{"formula": "Ti2NbC (titanium niobium carbide)", "sg": "C2/m, #12", "xc": "HSE06", "formation energy [eV/atom]": -0.51}
{"formula": "ordered K1.5Na0.5Se", "sg": "P-4m2, #115", "xc": "PBEsol", "elastic stiffness constant C33 [GPa]": 33.11, "elastic stiffness constant C44 [GPa]": 5.44, "isotropic Poisson ratio (VRH)": 0.322, "longitudinal sound velocity vl (polycrystalline) [km/s]": 3.458, "vt (polycrystal) [km/s]": 1.771, "θD from elastic constants [K]": 181.8}
{"formula": "Mo3SSe4Te", "sg": "Cm, #8", "case": "-3.6% biaxial strain parallel to (100)", "xc": "r2SCAN+D3(BJ)", "a [Å]": 13.41, "unit-cell edge length b [Å]": 3.200, "c-axis lattice parameter [Å]": 9.770, "density [g/cc]": 6.996, "average nearest-neighbor distance [Å]": 2.487, "min. Se–1NN distance [Å]": 2.502}
{"formula": "Zr2CB", "sg": "Pmma, #51", "xc": "SevenNet-0 (machine-learned potential)", "remark": "without LO-TO splitting", "maximum zone-center phonon frequency (no LO-TO splitting) [1/cm]": 636}
{"formula": "PtS", "sg": "P42/mmc", "case": "-1.5% uniaxial strain along [100], other dimensions held", "xc": "GFN1-xTB (tight binding)", "total energy per atom referenced to zero strain [meV/atom]": 1.921, "σ (uniaxial, tension positive) [GPa]": -2.230}
{"formula": "intermetallic Sr5Mg", "sg": "P-62m, #189", "xc": "r2SCAN", "calculated Eg [eV]": 0.00}
{"formula": "Sr2CuO2Br", "sg": "R-3m", "xc": "HSE06", "calculated Eg [eV]": 4.01}
{"formula": "Ti2VSi3", "sg": "Amm2", "case": "+1.6% biaxial strain in the (100) plane", "xc": "r2SCAN", "atomic volume [Å³/atom]": 14.1}
{"formula": "Hf2VNbN4 (hafnium vanadium niobium nitride)", "sg": "P3m1, #156", "xc": "MACE-MPA-0 (machine-learned potential)", "bulk modulus B0 [GPa]": 258}
{"formula": "AgAlTe2", "sg": "P3m1", "xc": "MACE-MPA-0+D3(BJ) (machine-learned potential)", "lowest Γ-point phonon frequency excluding acoustic modes (imaginary reported as negative) [1/cm]": 55.89}
{"formula": "Cd2YSbO6", "sg": "R3, #146", "case": "+2.25% shear deformation between [0001] and [11-20]", "xc": "r2SCAN", "total energy per atom referenced to zero strain [meV/atom]": 1.566, "σ_shear [GPa]": 1.697}
{"formula": "Cu2SrSiSe2Te2", "sg": "C2, #5", "xc": "r2SCAN+rVV10", "electron effective mass m* [m_0]": 0.40}
{"formula": "Ba2AgAuO4 (barium silver gold oxide)", "sg": "C2/m, #12", "xc": "r2SCAN+D4", "remark": "doubtful", "mean electronic dielectric constant ε∞": 6.808, "directionally averaged long-wavelength refractive index": 2.609}
{"formula": "In2SeI4", "sg": "I4/mmm", "xc": "r2SCAN", "density [g/cc]": 4.671, "average nearest-neighbor distance [Å]": 3.049, "a [Å]": 8.077, "c-axis lattice parameter [Å]": 8.895, "average nearest-neighbor distance at the 8-coordinate In site [Å]": 3.620}
{"formula": "ScZrZn6", "sg": "P-6m2", "xc": "PBEsol", "formation energy [eV/atom]": -0.31}
{"formula": "intermetallic TiNbNi", "sg": "Ima2, #46", "xc": "r2SCAN", "room-temperature resistivity [μΩ·cm]": 73.9}